First-principles data

We ran collision-limit rate theory on ωB97M-V//ωB97X-D3(BJ) on the gas-phase ligand exchange Ni(CH2CHCH2)Cp + AlCl3 → NiCpCl + Al(CH2CHCH2)Cl2 (remark: not checked against measurements; no saddle was found, and the real rate may be far lower; needs a change of spin, so may be far slower) and found that its log10 of an upper bound on the reaction probability per collision (100 °C, triplet path, high-pressure limit) is -6.4, its log10 of an upper bound on the reaction probability per collision (200 °C, triplet path, high-pressure limit) is -4.7, its log10 of an upper bound on the reaction probability per collision (300 °C, triplet path, high-pressure limit) is -3.7 and its log10 of an upper bound on the reaction probability per collision (400 °C, triplet path, high-pressure limit) is -2.9.
We ran PBEsol ΔSCF on r²SCAN+rVV10 geometries on a surface Ni atom (bonded to 4 Si, and to Cl of the adsorbate; 0.1 Å above the adsorbate-free surface's top heavy atom) beside reacted PCl3 (split into Cl2P (on Ni and Si) and Cl (on Si)) on bare NiSi (010) substrate (Pnma axes, b < a, c) (θ = 0.89 nm⁻²) (remark: its lab check passed, but had no case like this; the thin slab distorts; the surface is metastable, as it has a lower form; its calibration, in a metal, may not carry over; other products may be lower) and found that its Fermi-referenced Ni 2p3/2 XPS binding energy calibrated to a single measured peak is 852.80 eV.
When a N-on-Si antisite defect (N_Si) in beta-Si₃N₄ (charge +2, spin 1/2, about Cs symmetry, nucleus: N with 3 N at 1.33 to 1.35 Å, part of the defect, 2.58 Å from the atom with the most spin) is calculated with r²SCAN on HSE06 geometries, the quadrupolar coupling constant CQ for nitrogen-14 is -1.33 MHz and the spin-up minus spin-down electron count in the atom's Voronoi cell is -0.001 electrons.
When a Na dopant on an In site (Na_In) in ZnInGaO₄ (zinc indium gallium oxide) (R3m, No. 160) (ordered cell, defect charge -2) is calculated with r2SCAN, the smallest eigenvalue of the on-site force-constant matrix of Na is 2.9 eV/Å², the middle eigenvalue of the on-site force-constant matrix of Na is 6.0 eV/Å² and the on-site IFC of Na (stiffest axis) is 6.0 eV/Å².
When the reaction Mo(C6H6)2* + O* → Mo(cyclo[CCHCHCHCHCH])(C6H6)* + OH* on Mo(110) precovered with 4.6 O per nm² (A = 1.75 nm²) is calculated with harmonic transition-state theory on r²SCAN+rVV10//rev-vdW-DF2 (remark: the same calculation in rev-vdW-DF2 missed its lab check on clean surfaces' barriers; may be too fast, as any rise to the separated fragments isn't counted), the log10 of the forward rate constant in s⁻¹ at 200 °C, per site at unit coverages is -3.3, the log10 of the forward rate constant in s⁻¹ at 300 °C, per site at unit coverages is -0.5 and the log10 of the forward rate constant in s⁻¹ at 400 °C, per site at unit coverages is 1.5.
We ran r²SCAN+rVV10 on the band of the Ge-H stretch of GeH bonded to three Ge (one mode per cell) at the reacting site after the step O-H* + MoO2Cl2 → O-MoO2Cl* + HCl on OH/H-terminated Ge(100)-(2×1) (one of each per dimer, all OH on the same side of the dimer row) (simulation cell of 1.3 nm²) (remark: the product may have lower forms) and found that its average length of the stretching bonds is 1.535 Å and its k∥ (Cartesian, interatomic, along the bond) is 15.7 eV/Å².
We ran r²SCAN-D4//ωB97X-D3(BJ) on CH₃CHF₂(g) dissociating to CHF₂(g) and CH₃(g) (parent molecule: 1,1-difluoroethane) (remark: not checked against measurements) and found that its energy required to break the bond at T = 0 K is 3.76 eV.
We ran ωB97M-V//ωB97X-D3(BJ) on the gas-phase dissociative electron attachment e⁻ + Ir(hfac)(CO) → Ir(CO) + hfac⁻ (hfac: hexafluoroacetylacetonato) (remark: not checked against measurements) and found that its thermodynamic threshold (T = 0 K) is -0.33 eV.